Computed values

DFT (PBEsol) run on Cs6Sn2Bi5Sb in P1, No. 1 (remark: doubtful: it relaxed to a cell whose proportions differ from the given one's by over 8%) finished: density of states within about 0.4 eV of the Fermi level = 0.174 states/eV per atom, energy of mixing from Cs3SnSb3 and Cs3SnBi3 in the Cm structure = 3.352 meV/atom